- Mg at the (11-22)[1-100] symmetric tilt grain boundary in hcp Ru, substituting for Ru, 1.06 solute atoms per nm²: r2SCAN meta-GGA shortest Mg-Ru distance 2.67 Å, Bader charge of the Mg solute 1.60 e, expansion normal to the boundary, relative to the clean one 0.01 Å
- O vacancy close to the Si(111)/SiO2 interface, a-SiO2 side, 2.5 Å from interface 2, site with 2 Si nearest neighbors: r2SCAN meta-GGA (remark: one site in one model; the carrier is trapped on other atoms nearby; its rebonding leaves an atom further out short of a bond; the defect moves or rebonds away from this site; the same calculation in HSE06 missed its lab check) effective correlation energy U (charge +1) -2.66 eV
- otherwise clean GaAs(111)A (2×2), reaction C2H5* + H* → C2H6(g) (recombinative desorption) at two bonded surface atoms (Ga-C2H5 and As-H), 1.66 nm² slab cell: rev-vdW-DF2//r2SCAN+rVV10 (remark: not checked against measurements) reaction energy (to the separated products) -0.59 eV, reaction energy (to the adsorbed products, before desorption) -0.78 eV, desorption energy of the gaseous product 0.19 eV
- the reaction Hf(CH3)(NH2)Cp2* + H* → Hf(NH2)Cp2* + CH4* on Hf/N-terminated HfN(100): r2SCAN+rVV10//rev-vdW-DF2 (remark: this method puts whole depositions too far uphill) reaction energy (each species adsorbed separately) 0.06 eV
- first transition state in the aqueous cleavage of the Si-O bond of Si(SiH3)3-OH (a cluster model of silicon) by water, 3 further explicit waters, in pure water, associative path; at this point: Si-O forms and H transfer: ωB97M-V/SMD//B3LYP-D4 Si-O Wiberg bond order (bond to the leaving group) 0.51, intrinsic atomic orbital charge on the central Si 0.71 e, intrinsic atomic orbital charge on the leaving O -0.91 e, Si-O Wiberg bond order (forming bond) 0.52
- N vacancy close to the Si3N4/Al0.25Ga0.75N interface for the two polar orientations of Al0.25Ga0.75N, 5.0 Å into amorphous Si3N4 from interface 1 (metal-polar Al0.25Ga0.75N(0001)/Si3N4), site bonded to 3 Si: TASK (remark: one site in one model; a metastable level in HSE06; the glass itself may hold the carrier; includes a wider rearrangement of the stack; the carrier is trapped on other atoms nearby; its rebonding leaves an atom further out short of a bond; the same calculation in HSE06 missed its lab check) transition level above valence band of Al0.25Ga0.75N (+3/+2) 0.92 eV
- Si(100)-(2×1), with one F on each dimer atom, etch step F2(g) → F (on a further Si) + F (on the site's own Si), with the surface's Si-Si (the named bond) parted (the first reaction of F2 near the Si-Si back bond of (*O)(*Si)(*SiF)SiF; O inserted in one of its back bonds), 1.18 nm² cell: HSE06-D3(BJ)//r2SCAN+rVV10 (remark: its k-points omit Γ, so the gap may be too wide) calculated gap of the thin slab with its surface states (before the step) 2.10 eV, highest occupied level of the slab (before the step, relative to vacuum) -7.22 eV, lowest unoccupied level of the slab (before the step, relative to vacuum) -5.11 eV, calculated gap of the thin slab with its surface states (with the products adsorbed) 0.99 eV
- rocksalt magnesium oxide, Fe_i, 300 K, defect conc. 1E20/cm3, q = +3, 5 unpaired e⁻, relaxation-time approx., excl. free-carrier scattering: HSE06 (partly with r2SCAN force constants) + T-matrix and Boltzmann transport (remark: the same calculation in r2SCAN missed its lab check on dopants that give free carriers; the defect's scattering is probably a little low; leaves out scattering by the defect's spin or reorientation) phonon frequency (below which 50% of the heat is carried) 6.1 THz, phonon mean free path (below which 50% of the heat is carried) 19 nm
- reaction Sc(MeCp)3* → Sc(cyclo[C(CH2)CHCHCHCH])(MeCp)2* + H* on Sc/Si-terminated ScSi(010) (axes c < a < b): harmonic transition-state theory on optB88-vdW//rev-vdW-DF2 (remark: the same calculation in rev-vdW-DF2 missed its lab check on barriers; an adsorbate's ring lies on the surface, and has nearly left its metal) log10 of the backward rate constant in s⁻¹ (300 °C, per site at unit coverages) -4.6
- short-circuited Co(0001)/wurtzite ZnO(0001)/Co(0001) capacitor, 8 cation planes thick, hcp Co strained to fit the film, abrupt single-domain model: PBEsol with a finer k-mesh on r2SCAN+rVV10 geometries (remark: the same calculation in HSE06 missed its lab check; an electrode reconstructed; carriers spilled into the film in r2SCAN+rVV10, so barriers and fields reflect a pinned band edge, not the interface) electron barrier (interface that the polarization points away from) -0.70 eV, electron barrier (interface that the polarization points toward) 0.01 eV, hole barrier (interface that the polarization points away from) 1.40 eV, hole barrier (interface that the polarization points toward) 0.69 eV
- non-crystalline In-Zn oxide of metal composition In:Zn = 2:1, In atom (neighbours O at 2.14, 2.18, 2.19, 2.20, 2.26 and 2.28 Å; nearest metal In at 2.95 Å), defect-free, melt-quenched sample 6: r2SCAN meta-GGA (remark: not checked against measurements; a learned potential made the glass) initial-state In 1s binding-energy shift (relative to its element's mean in the defect-free film) -0.15 eV
- breakdown of CHCHCCHCHCHC already adsorbed on platinum (111) into CCHCHCHC* and C2H2*: rev-vdW-DF2 C-C distance in the transition state (breaking bond) 2.05 Å, magnitude of the transition state's imaginary frequency (rigid slab) 503 cm-1, net Bader charge on the adsorbate in the transition state -0.38 e, zero-point correction to the forward barrier -0.10 eV